Simulation summary

With PBE0-D3(BJ)/SMD//B3LYP-D4 with 12 explicit outer waters, we obtain for the aqueous equilibrium [Pb(H2O)6]²⁺ + C5H7O2⁻ ⇌ [Pb(C5H7O2)(H2O)3]⁺ + 3 H2O (ligand, in any protonation state: acetylacetonate) (remark: the same calculation in ωB97M-V/SMD missed its lab check; the method's mean absolute error on like measurements is 2.2 log units) a common logarithm of the equilibrium binding constant at 25 °C of 8.4.
With B2GP-PLYP-D3(BJ)//ωB97X-D3(BJ), we obtain for gaseous NbI4 (name: niobium tetraiodide) (remark: not checked against measurements) an ionisation energy (vertical) of 6.66 eV, an IE_ad of 6.75 eV and an adiabatic electron affinity of 2.72 eV.
With RPBE//r2SCAN+rVV10, we obtain for the reaction Hf* + 4 Cl* + 2 HBr(g) → Hf vacancy + HfCl2Br2(g) + 2 HCl(g) at a top Hf atom (originally bonded to 4 O and 3 Cl) on Cl-covered monoclinic HfO$_2$(-111), 9.2 Cl atoms/nm² (1.31 nm² slab cell) (remark: r2SCAN+rVV10 missed its lab check on which materials etch; includes the strain of a crowded layer; may include a rearrangement of the surface) an overall reaction energy per removed atom of -2.42 eV.
With HSE, we obtain for a pair made of a Sn-for-Ga substitution and a Zn monovacancy in monoclinic InGaZnO$_4$ (IGZO) in P2/m, #10 (Ga and Zn ordered in rows, charge 0, spin 1/2, about C1 symmetry, nucleus: O with 3 In at 2.20 to 2.22 Å, with the most spin) (remark: this charge is never the stable one) a site-projected net spin of p character (PAW sphere) of 0.679 electrons.